Simulation summary

Compound & Symmetry & System & Method & Remark & Orientationally averaged effective hole mass (harmonic average) [m0] \\
\hline
GaTe (gallium telluride) & - & 2D form, +0.5% biaxial strain in its plane & DFT (LDA) & - & 0.324 \\
PtSnS$_{4}$ & P3m1, No. 156 & - & DFT (LDA) & doubtful & 1.015 \\